Simulation summary

Ti2Rh (I4/mmm), W_Rh, 1 in 9 by PET-OMat-S (machine-learned potential) => ΔE_sub 1.85 eV